First-principles data

With r²SCAN molecular dynamics, we obtain for the recoil ejection of P from the surface of bare InP(110) (kick along the outward normal to the P atom, which has 3 P-In bonds to the surface and lies 0.01 Å below the highest atom, 1.47 nm² cell at 0 K, one trajectory after a recoil of 6.791 eV) a P restoring force (t = 100.95 fs) of 0.29 eV/Å.